Computed values

When a Zn atom occupying an Al lattice site in Mg₄Pt₅Al [P4/mmm] (1 in 4) is calculated with PBEsol, the density of states within about 0.4 eV of the Fermi level is 0.243 states/eV per atom.

We ran HSE06 on a Se atom occupying a P lattice site in NiAs-type aluminum phosphide [P6₃/mmc] (1 in 18) (remark: doubtful) and found that its density of states within about 0.4 eV of the Fermi level is 0.045 states/eV per atom.

When Ni substituting for Pt in a sheet of PtPdTe3S (1 in 4) is calculated with vdW-DF-cx, the density of states within about 0.4 eV of the Fermi level is 0.464 states/eV per atom.

We ran vdW-DF3-opt1 on Pt₅NiP [P4/mmm] (remark: not the ground state; doubtful) and found that its density of states within about 0.4 eV of the Fermi level is 1.162 states/eV per atom.

We ran HSE06 on Co2Ni7PtPd2 [I4mm] and found that its density of states within about 0.4 eV of the Fermi level is 0.364 states/eV per atom, its spin polarisation near the Fermi level is -36.29 % and its largest spin moment on one atom is 2.226 μB.

When neutral interstitial Ge in YMn₂Ge₂ [I4/mmm] (25-atom cell) is calculated with PBEsol, the density of states within about 0.4 eV of the Fermi level is 0.609 states/eV per atom, the spin polarisation near the Fermi level is -13.50 %, the net spin moment of the cell is 17.66 μB and the largest spin moment on one atom is 1.878 μB.

When Na substituting for In in Bi2Te3-type In2Te3 [R-3m] (1 in 14) is calculated with r2SCAN-L (remark: doubtful: the cells may differ in a second way, such as a distortion that only some of them made, so their differences needn't come from the stated change), the density of states within about 0.4 eV of the Fermi level is 0.408 states/eV per atom.

We ran LDA (VWN) on rock-salt HfN [Fm-3m] and found that its density of states within about 0.4 eV of the Fermi level is 0.306 states/eV per atom.

We ran OFR2 on Sr2CoMoO6 [I4/m] (remark: not the ground state) and found that its density of states within about 0.4 eV of the Fermi level is 0.267 states/eV per atom, its spin polarisation near the Fermi level is -73.93 % and its largest spin moment on one atom is 2.593 μB.

We ran SOGGA11 on Ti₂ZnSn [P4/mmm] and found that its density of states within about 0.4 eV of the Fermi level is 0.876 states/eV per atom.

When a P atom occupying an As lattice site in Rb₄PtAs₂ [R3̄m] (1 in 8) is calculated with r2SCAN+SOC, the density of states within about 0.4 eV of the Fermi level is 0.640 states/eV per atom.

When a Bi atom occupying a Sn lattice site in TiRuIrSn [I4̄m2] (1 in 8) is calculated with AM05, the density of states within about 0.4 eV of the Fermi level is 0.401 states/eV per atom.

When Co₂Pd₂Ni₅ [C2/m] is calculated with rMS-RPBEl, the density of states within about 0.4 eV of the Fermi level is 0.964 states/eV per atom, the spin polarisation near the Fermi level is -67.89 % and the largest spin moment on one atom is 1.958 μB.

When Ag₂Cu [P4/nmm] is calculated with PBEsol, the density of states within about 0.4 eV of the Fermi level is 0.283 states/eV per atom.

When Mg₄Zn₃ [R3̄] is calculated with HISS, the density of states within about 0.4 eV of the Fermi level is 0.266 states/eV per atom.

We ran LDA+U on a neutral vacant U site in uranium oxyselenide [P4/nmm] (24-atom cell) (remark: doubtful) and found that its density of states within about 0.4 eV of the Fermi level is 0.357 states/eV per atom and its spin polarisation near the Fermi level is 18.95 %.

We ran PBEsol on a neutral vacant Sc site in Sc₂HfGa₅ [I4mm] (64-atom cell) and found that its density of states within about 0.4 eV of the Fermi level is 0.482 states/eV per atom.

We ran HSE06 on a neutral In vacancy in ScTi2InC [P4/mmm] (30-atom cell) and found that its density of states within about 0.4 eV of the Fermi level is 0.581 states/eV per atom.

We ran SOGGA on Ti₂CdC MAX phase and found that its density of states within about 0.4 eV of the Fermi level is 0.687 states/eV per atom.

We ran M11-L on HfZrWTiTe8 [C2] and found that its density of states within about 0.4 eV of the Fermi level is 0.577 states/eV per atom.

When a Nb atom occupying a Hf lattice site (site 1 of 2) in hafnium indium carbide [R3m] (1 in 14) is calculated with r2SCAN+SOC, the density of states within about 0.4 eV of the Fermi level is 0.296 states/eV per atom.

When a Mo atom occupying an Al lattice site (next to 8 Al and 4 Ti) in TiAl₂ [I4₁/amd] (1 in 16) is calculated with PBEsol, the density of states within about 0.4 eV of the Fermi level is 0.508 states/eV per atom.

We ran HSE06 on a neutral Y vacancy in YRhPtSi2 [P4/nmm] (40-atom cell) and found that its density of states within about 0.4 eV of the Fermi level is 0.248 states/eV per atom.

We ran r2SCAN+SOC on a neutral Pd-on-In antisite in RhPdIn2 [P4/mmm] (32-atom cell) and found that its density of states within about 0.4 eV of the Fermi level is 0.418 states/eV per atom.

We ran PBEsol on La₅Ga₂ [C2/c] and found that its density of states within about 0.4 eV of the Fermi level is 1.208 states/eV per atom.

When Hf8Zr2C7N [Cc] (far pair) is calculated with TM, the density of states within about 0.4 eV of the Fermi level is 0.298 states/eV per atom.

When MgHf₄In₅ [P4/mmm] is calculated with PBEsol, the density of states within about 0.4 eV of the Fermi level is 0.572 states/eV per atom.

We ran HSE06 on a La atom occupying a Sc lattice site (9-fold site) in Sc₆Ru₅Sn [C2/m] (1 in 12) and found that its density of states within about 0.4 eV of the Fermi level is 0.327 states/eV per atom.

When a neutral vacant Bi site (site 1 of 2) in Sc₄AsBi₃ [Cmmm] (32-atom cell) is calculated with HSE12s, the density of states within about 0.4 eV of the Fermi level is 0.324 states/eV per atom.

We ran LDA on Ti₆PdBi [Pm3̄] and found that its density of states within about 0.4 eV of the Fermi level is 1.191 states/eV per atom.

We ran AM05 on a neutral Si-on-Co antisite in CoPdSi4 [R-3m] (24-atom cell) and found that its density of states within about 0.4 eV of the Fermi level is 0.294 states/eV per atom.

We ran MS-B86bl on a neutral vacant Au site in PtAuAl₄ [P4/mmm] (24-atom cell) and found that its density of states within about 0.4 eV of the Fermi level is 0.390 states/eV per atom.